Computed values

Q: What does vdW-DF2 give for YZrCu2Ga2 (P-6m2)?
A: The density of states within about 0.2 eV of the Fermi level is 0.806 states/eV per atom.

Q: What does r2SCAN+rVV10 give for substitutional manganese on the molybdenum site (site 1 of 2) in Nb4WMo3 (P4/mmm) (1 in 12)?
A: The substitution energy is 0.5 eV.

Task: estimate the SevenNet-l3i5 (machine-learned potential) result for substitutional calcium on the magnesium site in MgZn2O3 (C2221) (1 in 8).
Answer: substitution energy -0.1 eV

Q: What does GGA-PBEsol give for titanium arsenide (P213)?
A: The volume is 16 Å³ per atom.

Q: What does HSE give for the neutral arsenic vacancy in In4AsSb3 (I-42m) (32-atom cell)?
A: The calculated widest gap near the Fermi level is 0.300 eV and the calculated gap between filled and empty levels is 0.000 eV.

Q: What does MACE-MPA-0 (machine-learned potential) give for Cd2In2O5 (R3m)?
A: The bulk modulus is 117 GPa.

Task: estimate the PET-OMat-S (machine-learned potential) result for substitutional arsenic on the sulfur site (site 1 of 3) in Cd5Zn3S3Se5 (P3m1) (1 in 9).
Answer: substitution energy 1.5 eV

Task: estimate the r2SCAN+D4 result for the (11-20) surface of KInO2 (P63/mmc) (5.0 Å film).
Answer: calculated band gap 2.2 eV

Task: estimate the GGA-PBEsol result for the (100) surface of Cd4ZnSeTe4 (I-4m2) (6.7 Å film).
Answer: calculated band gap 1.3 eV

Task: estimate the r²SCAN result for Cd substituting for Al in fluorite-type PtAl2 (Fm-3m) (1 in 16).
Answer: lattice constant a 5.934 Å, mean distance from the doped site to its 4 nearest neighbours 2.677 Å and change in volume per atom 1.688 %

Task: estimate the HSE result for substitutional indium on the silicon site (next to 4 C) in Sn2Si3C2Ge3 (I-4m2) (1 in 15).
Answer: density of states within about 0.4 eV of the Fermi level 0.082 states/eV per atom

Task: estimate the GGA-PBEsol result for the (111) surface of RhPt3 (Pm-3m) (4.5 Å film) (remark: doubtful).
Answer: density of states within about 0.2 eV of the Fermi level 2.209 states/eV per atom

Q: What does r²SCAN give for the (110) surface of Fr2Ni3Te4 (Fmmm) (8.6 Å film)?
A: The work function is 3.2 eV.

Q: What does r²SCAN give for a (100) slab of CoCuAl (P21/m) (3.8 Å film)?
A: The surface energy is 1.9 J/m².

Task: estimate the SOGGA result for InGaSe3 (Cc).
Answer: calculated smallest direct gap 0.851 eV

Task: estimate the LDA result for substitutional sodium on the lead site in beta-lead(II) oxide (Pbcm) (1 in 16) (remark: doubtful: it includes the strain energy of another functional's geometry).
Answer: substitution energy 0.7 eV

Q: What does HSE give for manganese selenide (R-3m) (remark: not the ground state; doubtful: the result may owe much to the strain of another method's geometry)?
A: The density of states within about 0.4 eV of the Fermi level is 0.093 states/eV per atom and the spin polarisation near the Fermi level is 40.04 %.

Task: estimate the HSE result for substitutional sulfur on the chlorine site in FrCdCl3 (P63/mmc) (1 in 18) (remark: doubtful: it includes the strain energy of another functional's geometry).
Answer: substitution energy 2.8 eV

Q: What does HSE03 give for a (001) film of SrPd4Bi2 (about 11 Å thick (on the ordered crystal's own axes), with As for the outermost Bi)?
A: The calculated band gap is 0.0 eV.

Q: What does GGA-PBEsol give for a (010) film of TiCoNi2Al2 (about 12 Å thick (on the ordered crystal's own axes))?
A: The density of states within about 0.2 eV of the Fermi level is 0.499 states/eV per atom.

Q: What does r²SCAN give for a (110) slab of Hf3FeRh2 (P4/mmm) (8.8 Å film)?
A: The net moment is 0.2 μB per atom.

Q: What does BEEF-vdW give for a (110) film of Cs2Rh2NiS4 (about 8 Å thick (on the ordered crystal's own axes))?
A: The work function is 4.0 eV.

Q: What does GGA-PBEsol give for the (001) surface of LaCoO3 (Pnma) (10.8 Å film)?
A: The density of states within about 0.2 eV of the Fermi level is 0.636 states/eV per atom, the spin polarisation near the Fermi level is -69.78 % and the largest spin moment on one atom is 1.597 μB.

Q: What does rVV10 give for a sheet of digallium pentatelluride (Cmc21) (2 layers)?
A: The cleavage energy is 0.4 J/m².

Task: estimate the r²SCAN result for Ti4AlSiC2 (P-6m2).
Answer: density of states within about 0.2 eV of the Fermi level 0.372 states/eV per atom

Task: estimate the PET-MAD-S 1.6 (machine-learned potential) result for Ca substituting for Sn in Ti3Sn (Pm-3m) (1 in 8).
Answer: substitution energy 4.3 eV

Q: What does PBEsol+DMFT give for Ti2Pt2AlSb (I-42d)?
A: The largest lasting moment of a d shell in the paramagnet is 0.000 μB and the largest instantaneous moment of a d shell is 1.591 μB.

Task: estimate the BEEF-vdW result for a neutral antimony interstitial in Ga3Al3As4Sb2 (P3m1) (48-atom cell, from the pure elements) (remark: doubtful: it includes the strain energy of another functional's geometry).
Answer: defect formation energy 4.1 eV

Q: What does GGA-PBEsol give for a (110) film of Sr2Ni3 (about 9 Å thick, with Ba for the outermost Sr)?
A: The mean distance to the nearest neighbour is 2.536 Å, the height between the outermost atoms is 8.782 Å and the distance from a replaced site to the nearest atom of the rest of the film is 2.721 Å.

Q: What does r²SCAN give for CsKAl2Te4 (C2)?
A: The energy of formation is -1.0 eV per atom.

Q: What does LDA give for a (100) slab of YNi4Sn6 (I-42m) (10.1 Å film)?
A: The surface energy is 1.1 J/m².

Task: estimate the r²SCAN result for the neutral arsenic vacancy (site 2 of 2) in Y8As4PSe3 (R-3m) (32-atom cell).
Answer: density of states within about 0.4 eV of the Fermi level 0.327 states/eV per atom